{"compound": "VZnAlGa", "space_group": "I-4m2", "system": "1/1 superlattice", "method": "PBEsol+DMFT", "max. long-lived d moment (PM state) [μ_B]": 0.534, "largest instantaneous d-electron local moment [μ_B]": 1.992, "quasiparticle mass renormalization": 1.467}
{"compound": "Ga2SnBi2", "space_group": "I4/mmm", "method": "LDA", "optical reflectance for 589 nm light [%]": 83.80, "refractive index at a wavelength of 589 nm": 1.885, "extinction coefficient κ (λ = 589 nm)": 6.181, "refractive index at a wavelength of 193 nm": 0.350, "extinction coefficient κ (λ = 193 nm)": 2.043}
{"compound": "USTe", "space_group": "P4/nmm", "method": "r2SCAN-L", "remark": "doubtful: it includes the strain energy of another functional's geometry", "formation energy per atom [eV per atom]": -1.42}
{"compound": "AlSiSb", "space_group": "P3m1", "method": "HSE12", "calculated Eg [eV]": 0.90}
{"compound": "rutile-type ZrO2", "method": "HSE", "remark": "doubtful", "electron effective mass m* [m_e]": 0.79}
{"compound": "Ba2Mg4CoPt", "space_group": "Amm2", "system": "1/1 superlattice", "method": "MACE-MPA-0 (machine-learned potential)", "ΘD (elastic) [K]": 236.3}
{"compound": "Ca2Al4SnGe", "space_group": "Cmmm", "method": "PET-OMAD-S (machine-learned potential)", "ΘD (elastic) [K]": 363.6}
{"compound": "Mg4RhNi2Ag", "space_group": "R-3m", "method": "GGA-PBEsol", "V/N [Å³ per atom]": 14.9}
{"compound": "NiTe", "system": "nanosheet, bilayer, parallel stacking, Te over Ni", "method": "r2SCAN+D3(BJ)", "lattice parameter a [Å]": 3.791, "average nearest-neighbor distance [Å]": 2.466, "height difference Δz between the highest and lowest atoms [Å]": 10.17, "interlayer separation d (center to center) [Å]": 6.629}
{"compound": "Sc4CuAuZnAl", "space_group": "R-3m", "system": "2/2 superlattice", "method": "MACE-MPA-0 (machine-learned potential)", "formation energy per atom [eV per atom]": -0.46}
{"compound": "BaMg2Sb2", "space_group": "I4/mmm", "method": "GGA-PBEsol", "onset energy of strong light absorption (abs. coeff. 10/μm) [eV]": 1.475, "optical reflectance for 589 nm light [%]": 43.85, "refractive index at a wavelength of 589 nm": 4.356, "extinction coefficient κ (λ = 589 nm)": 1.530, "refractive index at a wavelength of 193 nm": 0.633, "extinction coefficient κ (λ = 193 nm)": 1.977}
{"compound": "Sc2Se3", "system": "nanosheet, double layer, interlayer rotation 180°, Se over a subsurface Se site", "method": "mTASK", "CBM depth below vacuum [eV]": 4.29}